With r²SCAN, we obtain for rhombohedral ZnMn₂TiO₆ (space group No. 146) (remark: without LO-TO splitting) a highest optical phonon frequency at Γ of 667 cm^-1.